First-principles data

Calculations on the gas-phase ion-pair formation e⁻ + SnMe(NMe2) → SnMe⁺ + NMe2⁻ + e⁻ with PBE0-D3(BJ)//ωB97X-D3(BJ) (remark: not checked against measurements) yield an Eth (thermochemical, 0 K) of 8.99 eV.
Calculations on the gas-phase ion-pair formation e⁻ + Mg(NEtMe)(OH) → Mg(OH)⁻ + NEtMe⁺ (rearranged) + e⁻ with r2SCAN-D4//ωB97X-D3(BJ) (remark: not checked against measurements) yield an Eth (thermochemical, 0 K) of 7.00 eV.
Calculations on the gas-phase dissociative electron attachment e⁻ + CoHF → CoF + H⁻ with r2SCAN-D4//ωB97X-D3(BJ) (remark: not checked against measurements; a ground state's spin is unsure) yield an Eth (thermochemical, 0 K) of 2.17 eV.
With CCSD(T)//ωB97X-D3(BJ), we obtain for the dissociative (e,2e) ionization of gas-phase TiF3(OH) to OH⁺ and neutral TiF3 (remark: not checked against measurements) an Eth (thermochemical, 0 K) of 17.58 eV.
With PBE0-D3(BJ)//ωB97X-D3(BJ), we obtain for gas-phase negative ion formation via e⁻ + RuO2Cl2 → RuOCl2⁻ + O (remark: not checked against measurements) an Eth (thermochemical, 0 K) of 0.65 eV.
With r2SCAN-D4//ωB97X-D3(BJ), we obtain for the gas-phase dissociative ionization e⁻ + AlEt2Cl → AlEtCl⁺ + C2H5 + 2 e⁻ (remark: not checked against measurements) an Eth (thermochemical, 0 K) of 9.92 eV.
With B2GP-PLYP-D3(BJ)//ωB97X-D3(BJ), we obtain for the gas-phase dissociative ionization e⁻ + TaF4(NHMe) → TaF4 + NHMe⁺ (rearranged) + 2 e⁻ (remark: not checked against measurements) an Eth (thermochemical, 0 K) of 10.08 eV.
With B2GP-PLYP-D3(BJ)//ωB97X-D3(BJ), we obtain for the loss of O⁻ from WOF4(AsH3) on gas-phase electron attachment to leave neutral WF4(AsH3) (remark: not checked against measurements) an Eth (thermochemical, 0 K) of 6.05 eV.
With B2GP-PLYP-D3(BJ)//ωB97X-D3(BJ), we obtain for the gas-phase dissociative ionization e⁻ + AlH(SiMe3) → Al(SiMe3) + H⁺ + 2 e⁻ (remark: not checked against measurements) an Eth (thermochemical, 0 K) of 15.86 eV.
With CCSD(T)//ωB97X-D3(BJ), we obtain for the gas-phase dissociative electron attachment e⁻ + SiOClBr → SiOBr + Cl⁻ (remark: not checked against measurements) an Eth (thermochemical, 0 K) of 0.71 eV.
Calculations on the gas-phase dissociative electron attachment e⁻ + ZnCl(StBu) → ZnCl + StBu⁻ with ωB97M-V//ωB97X-D3(BJ) (remark: not checked against measurements) yield an Eth (thermochemical, 0 K) of 1.37 eV.
With PBE0-D3(BJ)//ωB97X-D3(BJ), we obtain for the gas-phase dissociative ionization e⁻ + TiCpBr3 → TiCpBr2⁺ + Br + 2 e⁻ (remark: not checked against measurements) an Eth (thermochemical, 0 K) of 10.57 eV.
With r2SCAN-D4//ωB97X-D3(BJ), we obtain for the process RhOBr(g) + e⁻ → RhO(g) + Br⁺(g) + 2e⁻ (remark: not checked against measurements) an Eth (thermochemical, 0 K) of 14.84 eV.
Calculations on the gas-phase dissociative ionization e⁻ + YCl2(OMe) → YCl2 + OCH3⁺ (rearranged) + 2 e⁻ with CCSD(T)//ωB97X-D3(BJ) (remark: not checked against measurements) yield an Eth (thermochemical, 0 K) of 12.30 eV.
With PBE0-D3(BJ)//ωB97X-D3(BJ), we obtain for the gas-phase ion-pair formation e⁻ + HfBr(NMe2)2 → Hf(NMe2)2⁺ + Br⁻ + e⁻ (remark: not checked against measurements) an Eth (thermochemical, 0 K) of 7.01 eV.
Calculations on the process RuHCl2(g) + e⁻ → RuHCl(g) + Cl⁺(g) + 2e⁻ with ωB97M-V//ωB97X-D3(BJ) (remark: not checked against measurements; a ground state's spin is unsure) yield an Eth (thermochemical, 0 K) of 16.80 eV.
Calculations on the gas-phase dissociative electron attachment e⁻ + GeH2(NHMe2) → GeH(NHMe2) + H⁻ with ωB97M-V//ωB97X-D3(BJ) (remark: not checked against measurements) yield an Eth (thermochemical, 0 K) of 2.27 eV.
With ωB97M-V//ωB97X-D3(BJ), we obtain for the Co⁺ + C2H4 + 2e⁻ product channel in the electron ionization of gas-phase Co(C2H4) (remark: not checked against measurements; a ground state's spin is unsure; spin-contaminated) an Eth (thermochemical, 0 K) of 8.06 eV.
With ωB97M-V//ωB97X-D3(BJ), we obtain for the reaction SiFBrI2(g) + e⁻ → SiBrI2⁺(g) + F⁻(g) + e⁻ (remark: not checked against measurements) an Eth (thermochemical, 0 K) of 10.24 eV.
With PBE0-D3(BJ)//ωB97X-D3(BJ), we obtain for the reaction SnF3(NH2)(g) + e⁻ → SnF2(NH2)⁺(g) + F(g) + 2e⁻ (remark: not checked against measurements; a structure keeps a stray imaginary mode) an Eth (thermochemical, 0 K) of 13.29 eV.
With ωB97M-V//ωB97X-D3(BJ), we obtain for the gas-phase dissociative ionization e⁻ + WF → W⁺ + F + 2 e⁻ (remark: not checked against measurements; includes a large, rough spin-orbit shift) an Eth (thermochemical, 0 K) of 13.03 eV.
Calculations on the electron-induced ion-pair dissociation of gaseous CoF(CO)2 into CO⁺ and CoF(CO)⁻ with PBE0-D3(BJ)//ωB97X-D3(BJ) (remark: not checked against measurements) yield an Eth (thermochemical, 0 K) of 13.46 eV.
Calculations on the gas-phase dissociative ionization e⁻ + PH2I → PHI + H⁺ + 2 e⁻ with ωB97M-V//ωB97X-D3(BJ) (remark: not checked against measurements) yield an Eth (thermochemical, 0 K) of 16.74 eV.
With PBE0-D3(BJ)//ωB97X-D3(BJ), we obtain for the gas-phase dissociative ionization e⁻ + InMe3(OMe2) → InMe2(OMe2) + CH3⁺ + 2 e⁻ (remark: not checked against measurements) an Eth (thermochemical, 0 K) of 12.70 eV.
Calculations on the gas-phase dissociative ionization e⁻ + Rh(hfac)(cod) → Rh(hfac)⁺ + cod + 2 e⁻ (cod: 1,5-cyclooctadiene, hfac: hexafluoroacetylacetonato) with PBE0-D3(BJ)//ωB97X-D3(BJ) (remark: not checked against measurements) yield an Eth (thermochemical, 0 K) of 11.84 eV.
With ωB97M-V//ωB97X-D3(BJ), we obtain for the reaction OCH2CF3(g) + e⁻ → CF3CHO⁺(g) + H⁻(g) + e⁻ (parent molecule: 2,2,2-trifluoroethoxyl radical) (remark: not checked against measurements) an Eth (thermochemical, 0 K) of 11.31 eV.
Calculations on the reaction AsI3(g) + e⁻ → AsI2⁺(g) + I(g) + 2e⁻ with r2SCAN-D4//ωB97X-D3(BJ) (remark: not checked against measurements) yield an Eth (thermochemical, 0 K) of 9.87 eV.
With r2SCAN-D4//ωB97X-D3(BJ), we obtain for the gas-phase ion-pair formation e⁻ + Rh(OMe)2 → Rh(OMe)⁺ (rearranged) + OCH3⁻ + e⁻ (remark: not checked against measurements) an Eth (thermochemical, 0 K) of 8.99 eV.
With B2GP-PLYP-D3(BJ)//ωB97X-D3(BJ), we obtain for the gas-phase dissociative electron attachment e⁻ + BMe2(NH3) → BMe(NH3) + CH3⁻ (remark: not checked against measurements) an Eth (thermochemical, 0 K) of 3.71 eV.
Calculations on the gas-phase dissociative electron attachment e⁻ + GeMeBr2 → GeBr2⁻ + CH3 with CCSD(T)//ωB97X-D3(BJ) (remark: not checked against measurements) yield an Eth (thermochemical, 0 K) of -0.34 eV.
Calculations on the reaction SiClBrI(g) + e⁻ → SiBrI⁺(g) + Cl(g) + 2e⁻ with CCSD(T)//ωB97X-D3(BJ) (remark: not checked against measurements) yield an Eth (thermochemical, 0 K) of 11.79 eV.
With PBE0-D3(BJ)//ωB97X-D3(BJ), we obtain for the gas-phase dissociative ionization e⁻ + Sb(OMe)3 → Sb(OMe)2⁺ + OCH3 + 2 e⁻ (remark: not checked against measurements) an Eth (thermochemical, 0 K) of 10.05 eV.